Computed values

When a Si atom (bonded to 3 Cl and Si, and to N of the surface) of intact adsorbed Si2Cl6 on a-Si₃N₄ with 4.3 NH₂ sites and 4.3 NH sites per nm² of surface (coverage 0.86 per nm²) is calculated with r²SCAN+rVV10 (remark: one small patch, and a learned potential made the glass; the surface is metastable, as it has a lower form), the shortest Si-Cl bond distance is 2.06 angstrom, the longest Si–Cl bond length is 2.25 angstrom, the Si-Si bond distance is 2.36 angstrom, the silicon–nitrogen bond distance to the surface is 1.87 angstrom and the height z (z = 0 at the top heavy atom of the adsorbate-free surface) is 1.5 angstrom. When a Si atom (bonded to 4 Cl) of intact adsorbed SiCl4 on bare, unpassivated (0001) surface of the α polymorph of Al₂O₃ (coverage 0.73 per nm²) is calculated with r²SCAN+rVV10 (remark: at best metastable, as a reacted form is lower), the shortest Si-Cl bond distance is 2.00 angstrom, the longest Si–Cl bond length is 2.09 angstrom and the height z (z = 0 at the top heavy atom of the adsorbate-free surface) is 3.5 angstrom. We ran r²SCAN+rVV10 on a Si atom (in Cl5Si2; bonded to 3 Cl and Si) of reacted Si2Cl6 (split into Cl5H2NSi2 (with NH2 from the slab, with no bond to the surface) and Cl (on Al)) on AlN(0001) with its top Al layer fully capped by NH₂ and NH₃ in a 3:1 ratio (coverage 1.00 per nm²) (remark: the slab has an unscreened polarization field; other products may be lower) and found that its shortest Si-Cl bond distance is 2.04 angstrom, its longest Si–Cl bond length is 2.05 angstrom, its Si-Si bond distance is 2.36 angstrom and its height z (z = 0 at the top heavy atom of the adsorbate-free surface) is 4.1 angstrom.